{"compound": "Nb6FeSn2", "space_group": "P-62m", "method": "DFT (PBEsol)", "formation energy per atom [eV atom⁻¹]": -0.13}
{"compound": "P4Se3", "space_group": "R-3m", "method": "vdW-DF", "formation energy per atom [eV atom⁻¹]": 0.11}
{"compound": "Mo4SiGe", "space_group": "Pmc2_1", "method": "DFT (r2SCAN)", "formation energy per atom [eV atom⁻¹]": -0.01}
{"compound": "RbCdInCl6", "space_group": "P312", "method": "hybrid DFT (HSE06)", "remark": "doubtful: it includes the strain energy of another functional's geometry", "formation energy per atom [eV atom⁻¹]": -1.44}
{"compound": "Zr3NbMn4", "space_group": "Pmmm", "method": "MACE-MPA-0 (machine-learned potential)", "formation energy per atom [eV atom⁻¹]": -0.09}
{"compound": "ZrPt2S2Se4", "space_group": "P3m1", "method": "r2SCAN+D3(BJ)", "formation energy per atom [eV atom⁻¹]": -0.87}
{"compound": "Ti2ZnGa", "space_group": "P4/mmm", "method": "AM05", "formation energy per atom [eV atom⁻¹]": -0.41}
{"compound": "Ba2Cd2Sb2O", "space_group": "I4/mmm", "method": "DFT (r2SCAN)", "formation energy per atom [eV atom⁻¹]": -1.11}
{"compound": "Ni4AuAl3", "space_group": "P4/mmm", "method": "DFT (PBEsol)", "formation energy per atom [eV atom⁻¹]": -0.52}
{"compound": "V5CuC2", "space_group": "Immm", "method": "r2SCAN+SOC", "remark": "doubtful: it includes the strain energy of another functional's geometry", "formation energy per atom [eV atom⁻¹]": -0.36}
{"compound": "TaAg6Sb", "space_group": "P4/mmm", "method": "optB86b-vdW", "remark": "doubtful: it includes the strain energy of another functional's geometry", "formation energy per atom [eV atom⁻¹]": 0.28}
{"compound": "Cu5Pb", "space_group": "C2/m", "method": "PET-MAD-S 1.6 (machine-learned potential)", "formation energy per atom [eV atom⁻¹]": 0.17}
{"compound": "Au3AgIn3Sb2", "space_group": "I-4m2", "method": "DFT (PBEsol)", "formation energy per atom [eV atom⁻¹]": -0.10}
{"compound": "Ga3N2P", "space_group": "Cmc2_1", "method": "DFT (PBEsol)", "formation energy per atom [eV atom⁻¹]": -0.43}
{"compound": "Sr2ZrTiO6", "space_group": "P4mm", "method": "MACE-MPA-0 (machine-learned potential)", "formation energy per atom [eV atom⁻¹]": -3.31}
{"compound": "AgNaIn2Te4", "space_group": "I-42m", "method": "AM05", "remark": "doubtful: it includes the strain energy of another functional's geometry", "formation energy per atom [eV atom⁻¹]": -0.36}
{"compound": "TiRh3B", "space_group": "Pm-3m", "method": "RPA@r2SCAN", "formation energy per atom [eV atom⁻¹]": -0.50}
{"compound": "TaFe3", "space_group": "Pm-3m", "method": "MACE-MPA-0 (machine-learned potential)", "formation energy per atom [eV atom⁻¹]": -0.04}
{"compound": "BaSiF6", "space_group": "R-3", "method": "DFT (PBEsol)", "formation energy per atom [eV atom⁻¹]": -3.50, "experiment": "BaSiF6 (R-3m): formation enthalpy = -2894 kJ/mol, or -3.749 eV/atom (298 K)"}
{"compound": "CaZnSb2", "space_group": "I4/mmm", "method": "hybrid DFT (HSE06)", "remark": "doubtful: it includes the strain energy of another functional's geometry", "formation energy per atom [eV atom⁻¹]": -0.57}
{"compound": "NbZrN2", "space_group": "C2/m", "method": "DFT-LDA", "formation energy per atom [eV atom⁻¹]": -2.02}
{"compound": "InAlPAs", "space_group": "Cm", "method": "DFT (r2SCAN)", "formation energy per atom [eV atom⁻¹]": -0.52}
{"compound": "TaPt3S3Se5", "space_group": "P3m1", "method": "optB86b-vdW", "remark": "doubtful: it includes the strain energy of another functional's geometry", "formation energy per atom [eV atom⁻¹]": -0.49}
{"compound": "AlInSi2S6", "space_group": "P312", "method": "rev-vdW-DF2", "formation energy per atom [eV atom⁻¹]": -0.80}
{"compound": "PbSi3", "space_group": "P-4m2", "method": "DFT (r2SCAN)", "formation energy per atom [eV atom⁻¹]": 0.28}
{"compound": "Y2CoMnCSi2", "space_group": "Cm", "method": "DFT (r2SCAN)", "formation energy per atom [eV atom⁻¹]": -0.69}
{"compound": "CrHf2NbN4", "space_group": "C2/m", "method": "MACE-MPA-0 (machine-learned potential)", "formation energy per atom [eV atom⁻¹]": -1.23}
{"compound": "Hf4N5", "space_group": "C2/m", "method": "optB88-vdW", "remark": "doubtful: it includes the strain energy of another functional's geometry", "formation energy per atom [eV atom⁻¹]": -2.07}
{"compound": "Sc3Au4", "space_group": "I4/mmm", "method": "MS-PBEl", "remark": "doubtful: it includes the strain energy of another functional's geometry", "formation energy per atom [eV atom⁻¹]": -0.79}
{"compound": "Nb2Pt2Se5Te3", "space_group": "P3m1", "method": "DFT-LDA", "remark": "doubtful: it includes the strain energy of another functional's geometry", "formation energy per atom [eV atom⁻¹]": -0.42}
{"compound": "Nb2Ru3", "space_group": "I4/mmm", "method": "DFT (PBEsol)", "formation energy per atom [eV atom⁻¹]": -0.10}
{"compound": "WReS2Te2", "space_group": "P-3m1", "method": "BEEF-vdW", "remark": "doubtful: it includes the strain energy of another functional's geometry", "formation energy per atom [eV atom⁻¹]": -0.22}